Computed values

| Compound | Space group | Case | Functional | Remark | Dipolar hyperfine coupling constant of ¹⁸¹Ta (T in A∥ = a_iso + 2T) [MHz] |
|---|---|---|---|---|---|
| HZO | Pc, No. 7 | Ta_Hf-Y_Zr pair, polar orthorhombic phase, Hf and Zr in alternate (001) planes, charge -1, spin 1/2, about C1 symmetry, nucleus: Ta with 7 O at 1.95 to 2.29 Å, part of the defect and with the most spin | DD-PBE0 on HSE06 geometries | transition-metal guests' couplings missed their lab check; the orbital term is left out, and may be large; the isotropic part lacks core polarization | -72.8 |